Calculated properties

L12 CrNi3 (space group Pm-3m) / PBEsol / electronic density of states near the Fermi level (within about 0.4 eV) 1.211 states/eV per atom / spin polarisation near the Fermi level 64.96 % / arithmetic mean of the Voigt and Reuss shear moduli 117.7 GPa / E_VRH 301.3 GPa / C11 327.8 GPa / C12 178.3 GPa
Ag5CuAl4 (space group Pm), Zn-on-Ag substitution (Zn_Ag) (site 4 of 5), 1 in 20 / PBEsol / substitution energy E_sub 0.2 eV
MgVI4 (space group R-3m), Sr-on-Mg substitution (Sr_Mg), 1 in 4 / r²SCAN+D3(BJ) / calculated largest energy gap near the Fermi level 2.126 eV / calculated energy gap between occupied and unoccupied states 2.126 eV
MgYAlGe2 (space group P3m1) / PBEsol / electronic density of states near the Fermi level (within about 0.4 eV) 0.173 states/eV per atom